Calculated properties

Compound, System, Functional, Remark, Result
an antiparallel bilayer of CdI2-type CaCl2 sliding from AbC AcB to AbC BaC stacking, "sites lettered from the bottom, anions in capitals", rev-vdW-DF2, not checked against measurements, lattice constant (fixed at the lone layer's) 4.076 Å; change in the electrostatic potential step (vacuum above minus below) 136.4 mV; switchable 2D polarization (half the magnitude of the change in the vertical dipole per area) 0.604 pC/m; peak interlayer shear stress 235 MPa; 2D elastic constant C11 of one layer 26.3 N/m; 2D elastic constant C12 of one layer 4.8 N/m
"bilayer GaSe (parallel, AbbA BccB → AbbA CaaC sliding)", "P⊥ = 4 GPa, sites bottom → top, anions uppercase", rev-vdW-DF2, not checked against measurements, lattice constant (fixed at the lone layer's) 3.783 Å; change in the electrostatic potential step (vacuum above minus below) 101.7 mV; switchable 2D polarization (half the magnitude of the change in the vertical dipole per area) 0.450 pC/m; 2D elastic constant C11 of one layer 72.4 N/m; 2D elastic constant C12 of one layer 16.2 N/m
a bilayer of GaSe-type Ga2SSe (Se-Ga-Ga-S from the bottom) on GaS sliding from AbbA BaaB to AbbA CbbC stacking, "sites lettered from the bottom, anions in capitals, strained to a common lattice", optB86b-vdW, not checked against measurements, lattice constant 3.636 Å; change in the electrostatic potential step (vacuum above minus below) 2.3 mV; switchable 2D polarization (half the magnitude of the change in the vertical dipole per area) 0.010 pC/m
an α-In2Se3-type monolayer of AlGaSeTe2 (Te-Al-Se-Ga-Te from the bottom), "relaxed from a polar start, fourfold metal below and sixfold above", r2SCAN+rVV10, the polar form is unstable; another form is lower than the polar one, lattice constant 4.034 Å
bilayer of H-MoSeTe (Te-Mo-Se from the bottom) on H-MoSeTe (Se-Mo-Te from the bottom) sliding from AbA BcB to AbA CaC stacking, "stacking listed bottom to top, anions in uppercase", rev-vdW-DF2, not checked against measurements, lattice constant (fixed at the lone layer's) 3.409 Å; change in the electrostatic potential step (vacuum above minus below) 66.1 mV; switchable 2D polarization (half the magnitude of the change in the vertical dipole per area) 0.293 pC/m; 2D elastic constant C11 of one layer 101.2 N/m; 2D elastic constant C12 of one layer 21.3 N/m
a bilayer of MoSiGeN4 (N-Si-N-Mo-N-Ge-N from the bottom) on MoSiGeN4 (N-Ge-N-Mo-N-Si-N from the bottom) sliding from AbBcBbA BcCaCcB to AbBcBbA CaAbAaC stacking, "sites lettered from the bottom, anions in capitals", optB86b-vdW, not checked against measurements, lattice constant (fixed at the lone layer's) 2.953 Å; change in the electrostatic potential step (vacuum above minus below) -333.9 mV; switchable 2D polarization (half the magnitude of the change in the vertical dipole per area) 1.478 pC/m; peak interlayer shear stress 521 MPa; 2D elastic constant C11 of one layer 489.2 N/m; 2D elastic constant C12 of one layer 146.4 N/m
a bilayer of BiTeBr (Br-Bi-Te from the bottom) on BiTeBr (Te-Bi-Br from the bottom) sliding from AbC AbC to AbC BcA stacking, "sites lettered from the bottom, anions in capitals", rev-vdW-DF2, not checked against measurements, lattice constant (fixed at the lone layer's) 4.279 Å